Simulation summary

When Pt(111): cyclo[CH2CH2CH2CHCH]* → cyclo[CH2CH2CHCHCH]* + H* is calculated with rev-vdW-DF2 (remark: not checked against measurements), the reaction energy E_rxn, non-interacting separate adsorbates is -0.18 eV.